Computed values

r²SCAN gives the AuMoTi2 (110) surface (space group No. 225) (11.1-Å-thick slab) a workfunction of 4.49 eV.